{"formula": "isolated Mo adatom at the A-type step (square microfacet) of Al(111)", "xc": "r2SCAN+rVV10", "remark": "the adatom is metastable, as it's lower once it enters or rearranges the surface", "distance to the nearest Al atom at the step's foot [angstrom]": 2.47, "absolute Hirshfeld spin moment at the foot of the step [μB]": 0.61}